Simulation summary

With HSE06, we obtain for Au₄InPd (space group C2/m) a DOS within ~0.2 eV of EF of 0.239 states/eV per atom.